Computed values

r2SCAN+U+rVV10 predicts that Fe(CO3)2 [P-3] has a monolayer work function of 7.82 eV, a net magnetisation M of the isolated layer of 4 μB per formula unit, an overall nucleus-to-nucleus thickness of the 2D sheet of 2.28 Å, a relaxation strain of the exfoliated layer of 0.2 %, a centre-to-centre layer separation in the crystal of 4.91 Å and a closest atomic contact between neighboring layers of 3.06 Å.